Simulation summary

1. monoclinic HfO2 (space group P21/c), interstitial N next to interstitial N, charge -1, Ci symmetry: DFT (r2SCAN) nitrogen–nitrogen bond distance in the defect centre 1.155 angstrom, total spin magnetic moment 1 μ_B
2. adsorbate-free Ru (0001) facet, N atom (bonded to N and C, and to 2 Ru of the surface) of intact adsorbed benzotriazole, surface coverage 0.99 nm⁻²: r2SCAN+rVV10 bond length d(N-N) 1.37 angstrom, d(N–C) 1.38 angstrom, distance from N to the nearest surface Ru atom 2.26 angstrom, N-Ru bond length to surface (max) 2.55 angstrom, z − z(top heavy atom of the adsorbate-free surface) 1.9 angstrom
3. adsorbate-free Ir (111) facet, N atom (bonded to N, and to Ir of the surface) of intact adsorbed N2O, surface coverage 0.98 nm⁻²: r2SCAN+rVV10 (remark: at best metastable, as a reacted form is lower) bond length d(N-N) 1.20 angstrom, adsorbate–surface N–Ir bond length 1.98 angstrom, z − z(top heavy atom of the adsorbate-free surface) 2.0 angstrom
4. wurtzite GaN (space group P63mc), substitutional germanium on the gallium site complexed with the nitrogen self-interstitial, Cs geometry, charge q = 0: RPBE at r2SCAN's lattice nitrogen–nitrogen bond distance in the defect centre 1.431 angstrom
5. InGaZnO4 (space group P2/m), substitutional nitrogen on the oxygen site complexed with substitutional nitrogen on the oxygen site, row-ordered Ga/Zn, charge state +1, C_i symmetry (nearly C_2h): PBEsol at r2SCAN's lattice (remark: the defect has a further local mode, which wasn't calculated) nitrogen–nitrogen bond distance in the defect centre 1.403 angstrom
6. beta-Ga2O3 (space group C2/m), N on O's site next to N on O's site, charge 0, at a 3-fold site of O, C2h symmetry: DFT (r2SCAN) nitrogen–nitrogen bond distance in the defect centre 1.546 angstrom, total spin magnetic moment 0 μ_B